Ba₅Bi₂Te₂ (space group R3); r2SCAN+rVV10; formation energy: -1.59 eV atom⁻¹
KGd₃O₄Br₂ (space group P4/mmm); r2SCAN+rVV10; formation energy: -3.17 eV atom⁻¹
Cu₂NiSi (space group I-4m2); r2SCAN meta-GGA; formation energy: -0.18 eV atom⁻¹
Ag8In8SbTe7S7I (space group P1); HSEsol; formation energy: -0.39 eV atom⁻¹